First-principles data

* AlN, complex of Al-site Hf and H at an interstitial site, charge -1, spin 1/2, about C1 symmetry, nucleus: Al with 4 N at 1.88 to 1.95 Å, 3.01 Å from the atom with the most spin: HSE (remark: the isotropic part lacks core polarization) smallest-magnitude principal component of A(²⁷Al) -7.38 MHz, intermediate-magnitude principal component of A(²⁷Al) -7.54 MHz, largest-magnitude principal value of the ²⁷Al hyperfine tensor 19.8 MHz
* θ-Al2O3, complex of Al-site Mg and a vacancy on the O sublattice, charge 0, spin 1/2, on the O site with 3 Al at a mean 1.83 Å and the Al site with 6 O at a mean 1.93 Å, about C1 symmetry, nucleus: Al with 5 O at 1.85 to 1.91 Å, 3.45 Å from the atom with the most spin: HSE (remark: this charge is never the stable one; the isotropic part lacks core polarization) smallest-magnitude principal component of A(²⁷Al) 36.5 MHz, intermediate-magnitude principal component of A(²⁷Al) 36.6 MHz, largest-magnitude principal value of the ²⁷Al hyperfine tensor 54.0 MHz